First-principles data

CsKSSe in P3m1, #156 by SCAN (remark: doubtful) => m$_h$* (harmonic average over directions) 2.961 m0
BaTa$_4$O$_6$ (barium tantalum oxide) in P4/mmm, #123 by DFT-r2SCAN => density of electronic states g(E) within roughly 0.4 eV on either side of the Fermi level 0.185 states/eV per atom
scandium oxyiodide in C2/m, #12, freestanding sheet, layer count 2 by vdW-DF3-opt2 => conduction band minimum below the vacuum level 4.0 eV
V-Mo compound VMo$_6$ in R$\bar{3}$m, #166, (10$\bar{1}$1) face, 11.2 Å slab by DFT-PBEsol => work function 4.0 eV
SrIn5 in P6/mmm, neutral Sr vacancy, 36-atom cell, Sr-rich by DFT-r2SCAN (remark: doubtful) => defect formation enthalpy ΔH$_f$ 2.1 eV
IrCu2Al4 in Cmmm, neutral Cu vacancy, 28-atom cell by DFT-PBEsol => density of electronic states g(E) within roughly 0.4 eV on either side of the Fermi level 0.258 states/eV per atom
Fe-Al-Cd compound FeAl$_2$Cd$_4$ in C2/m, #12 by MACE-MPA-0 (machine-learned potential) => K$_0$ 59 GPa
LaIrAs2 in R-3m, (11-20) surface, 6.1 Å film by r2SCAN+SOC => density of electronic states g(E) within roughly 0.2 eV on either side of the Fermi level 0.584 states/eV per atom